DFT results

Formula; Case; Method; Remark; Result
α-cristobalite SiO2(101) with 4.9 single silanols per nm²; "reaction O-SiMe2(NMe2)* + H2 → O-SiHMe2* + HNMe2 (co-reactant's ligand exchange; following O-H* + SiMe2(NMe2)2 → O-SiMe2(NMe2)* + HNMe2; the grafted Si is bonded to one O of the surface), 1.63 nm² cell"; transition-state theory on r²SCAN+rVV10; this method missed its lab check on barriers; "lg(r/s⁻¹) per free surface site, gas → TS, 1 Torr, 100 °C -24.3; lg(r/s⁻¹) per free surface site, gas → TS, 1 Torr, 200 °C -18.4; lg(r/s⁻¹) per free surface site, gas → TS, 1 Torr, 300 °C -14.6; lg(r/s⁻¹) per free surface site, gas → TS, 1 Torr, 400 °C -11.9"
Cl-terminated Si(100)-(2×1), one Cl per dimer atom; "etch step (*Ge)(*Si)SiCl2 + HCl(g) → (*Si)SiCl3 + *GeH (HCl breaking the Si-Ge back bond; once the site has reacted with 1 Cl2; Ge in place of one of the site's Si neighbours), 1.18 nm² slab cell"; transition-state theory on HSE06-D3(BJ)//r²SCAN+rVV10; "r2SCAN+rVV10 missed its lab check on barriers; includes the strain of a crowded layer"; "log10 of the pseudo-first-order rate constant in s⁻¹ per free site, from the gas at 1 Torr and 25 °C -19.9; log10 of the pseudo-first-order rate constant in s⁻¹ per free site, from the gas at 1 Torr and 250 °C -10.2; log10 of the pseudo-first-order rate constant in s⁻¹ per free site, from the gas at 1 Torr and 600 °C -4.9; log10(k/s⁻¹) from the adsorbed state at 25 °C -13.1"
bare alpha-MoO3(010); ligand transfer O* + TiF4 → O-TiF3* + F*, which hands F to a top Mo atom (originally bonded to 6 O), 1.29 nm² slab cell; transition-state theory on r²SCAN+rVV10; "not checked against measurements; a lower path may exist; the slab may be too thin"; "log10 of the pseudo-first-order rate constant in s⁻¹ per free site, from the gas at 1 Torr and 150 °C -4.5; log10 of the pseudo-first-order rate constant in s⁻¹ per free site, from the gas at 1 Torr and 250 °C -3.4; log10 of the pseudo-first-order rate constant in s⁻¹ per free site, from the gas at 1 Torr and 350 °C -2.6; log10(k/s⁻¹) from the adsorbed state at 150 °C 1.0; log10(k/s⁻¹) from the adsorbed state at 250 °C 3.1; log10(k/s⁻¹) from the adsorbed state at 350 °C 4.6"
Si(001)-(2×1):H surface with SB steps of the rebonded type, bare only at the reaction site; "reaction Si2H6(g) → SiH3* + SiH3* (dissociative adsorption; SiH3 goes to the Si atom and SiH3 to the Ge atom) at two neighbouring rebonded atoms at a step's foot (bare Si and bare Ge), in-plane supercell area 4.73 nm²"; transition-state theory on r²SCAN+rVV10; this method missed its lab check on barriers; "lg(r/s⁻¹) per free surface site, gas → TS, 1 Torr, 400 °C 2.6; lg(r/s⁻¹) per free surface site, gas → TS, 1 Torr, 600 °C 2.5; lg(r/s⁻¹) per free surface site, gas → TS, 1 Torr, 800 °C 2.5; lg(r/s⁻¹) per free surface site, gas → TS, 1 Torr, 1000 °C 2.5; log10(k/s⁻¹) from the adsorbed state at 400 °C 9.5; log10(k/s⁻¹) from the adsorbed state at 600 °C 10.1"
clean Ge(001)-2×1, strained by +1.5% in its plane; reaction PH3(g) → PH2* + H* (dissociative adsorption) at the two atoms of one dimer (bare Ge and bare Ge), 2.64 nm² cell; transition-state theory on HSE06-D3(BJ)//r²SCAN+rVV10; r2SCAN+rVV10 missed its lab check on barriers; "lg(r/s⁻¹) per free surface site, gas → TS, 1 Torr, 300 °C 3.6; lg(r/s⁻¹) per free surface site, gas → TS, 1 Torr, 400 °C 3.4; lg(r/s⁻¹) per free surface site, gas → TS, 1 Torr, 500 °C 3.3; log10(k/s⁻¹) from the adsorbed state at 300 °C 4.9; log10(k/s⁻¹) from the adsorbed state at 400 °C 6.0; log10(k/s⁻¹) from the adsorbed state at 500 °C 6.8"
β-Si3N4(0001) (NH2: 6.0/nm², NH: 6.0/nm²); reaction N-H* + SiH3(NMe2) → N-SiH3* + HNMe2 (first ligand exchange), A_cell = 1.50 nm²; transition-state theory on rev-vdW-DF2//r²SCAN+rVV10; r2SCAN+rVV10 missed its lab check on barriers; "log_10 r for barrier crossing from the gas phase (r in s⁻¹ per unoccupied site, p = 1 Torr, T = 100 °C) -9.3; log_10 r for barrier crossing from the gas phase (r in s⁻¹ per unoccupied site, p = 1 Torr, T = 200 °C) -7.3; log_10 r for barrier crossing from the gas phase (r in s⁻¹ per unoccupied site, p = 1 Torr, T = 300 °C) -5.9; log_10 r for barrier crossing from the gas phase (r in s⁻¹ per unoccupied site, p = 1 Torr, T = 400 °C) -5.0; log10(k/s⁻¹) from the adsorbed state at 100 °C -1.6; log10(k/s⁻¹) from the adsorbed state at 200 °C 1.2"
bare alpha-Al2O3(0001); etch step CCl4(g) → CCl3 (near the surface, with no covalent bond to it) + Cl (on 1 Al), where the CCl3 is held as a cation (CCl4 breaking its C-Cl bond), 1.37 nm² slab cell; transition-state theory on HSE06-D3(BJ)//r²SCAN+rVV10; not checked against measurements; "log10 of the pseudo-first-order rate constant in s⁻¹ per free site, from the gas at 1 Torr and 250 °C 4.5; log10 of the pseudo-first-order rate constant in s⁻¹ per free site, from the gas at 1 Torr and 600 °C 3.5; log10(k/s⁻¹) from the adsorbed state at 25 °C 4.7; log10(k/s⁻¹) from the adsorbed state at 250 °C 8.0; log10(k/s⁻¹) from the adsorbed state at 600 °C 9.8"
otherwise hydrogen-terminated 4H-SiC(000-1) surface; reaction H(g) + F* → HF(g) (abstraction by a radical) at a surface C atom, hydrogen attached to an adjacent carbon atom, in-plane cell area 0.98 nm²; transition-state theory on rev-vdW-DF2//r²SCAN+rVV10; r2SCAN+rVV10 missed its lab check on barriers; "log_10 r for barrier crossing from the gas phase (r in s⁻¹ per unoccupied site, p = 1 Torr, T = 1100 °C) 5.1; log_10 r for barrier crossing from the gas phase (r in s⁻¹ per unoccupied site, p = 1 Torr, T = 1350 °C) 5.3"
β-ZrF4(100); ligand transfer F* + CCl4 → Cl* + CFCl3, which hands Cl to a top Zr atom (originally bonded to 6 F), 1.54 nm² cell; transition-state theory on RPBE//r²SCAN+rVV10; r2SCAN+rVV10 missed its lab check on barriers; "log10 of the pseudo-first-order rate constant in s⁻¹ per free site, from the gas at 1 Torr and 150 °C -15.5; log10 of the pseudo-first-order rate constant in s⁻¹ per free site, from the gas at 1 Torr and 250 °C -12.2; log10 of the pseudo-first-order rate constant in s⁻¹ per free site, from the gas at 1 Torr and 350 °C -10.0"
pristine Rh(111) surface; etch step SF6(g) → 3 F (each on 1 Rh) + SF3 (near the surface, with no covalent bond to it), where the SF3 is held as a cation (SF6 breaking its S-F bond), 0.99 nm² slab cell; transition-state theory on r²SCAN+rVV10; "not checked against measurements; r2SCAN+rVV10's magnetism here may be an artefact"; "log10 of the pseudo-first-order rate constant in s⁻¹ per free site, from the gas at 1 Torr and 25 °C 1.6; log10 of the pseudo-first-order rate constant in s⁻¹ per free site, from the gas at 1 Torr and 250 °C 2.8; log10 of the pseudo-first-order rate constant in s⁻¹ per free site, from the gas at 1 Torr and 600 °C 3.7; log10(k/s⁻¹) from the adsorbed state at 25 °C 6.9; log10(k/s⁻¹) from the adsorbed state at 250 °C 10.0; log10(k/s⁻¹) from the adsorbed state at 600 °C 11.7"
pristine monoclinic HfO2(-111); etch step CF3I(g) → CF3 (on 1 Hf and 1 O) + I (on 2 Hf) (CF3I breaking its C-I bond), 1.31 nm² slab cell; transition-state theory on r²SCAN+rVV10; not checked against measurements; "log10 of the pseudo-first-order rate constant in s⁻¹ per free site, from the gas at 1 Torr and 25 °C -18.8; log10 of the pseudo-first-order rate constant in s⁻¹ per free site, from the gas at 1 Torr and 250 °C -10.2; log10 of the pseudo-first-order rate constant in s⁻¹ per free site, from the gas at 1 Torr and 600 °C -5.4; log10(k/s⁻¹) from the adsorbed state at 25 °C -18.8; log10(k/s⁻¹) from the adsorbed state at 250 °C -5.2; log10(k/s⁻¹) from the adsorbed state at 600 °C 2.0"
clean rutile TiO2(110) surface; ligand transfer O* + SO2Cl2 → O-SO2Cl* + Cl*, which hands Cl to a top Ti atom (originally bonded to 5 O), 1.15 nm² slab cell; transition-state theory on HSE06-D3(BJ)//r²SCAN+rVV10; "not checked against measurements; a higher saddle may lie on the way; sensitive to the slab's thickness; the barrier may be largely the molecule's release from another site"; "log10 of the pseudo-first-order rate constant in s⁻¹ per free site, from the gas at 1 Torr and 150 °C -9.7; log10 of the pseudo-first-order rate constant in s⁻¹ per free site, from the gas at 1 Torr and 250 °C -7.7; log10 of the pseudo-first-order rate constant in s⁻¹ per free site, from the gas at 1 Torr and 350 °C -6.3; log10(k/s⁻¹) from the adsorbed state at 150 °C -9.7; log10(k/s⁻¹) from the adsorbed state at 250 °C -5.4; log10(k/s⁻¹) from the adsorbed state at 350 °C -2.4"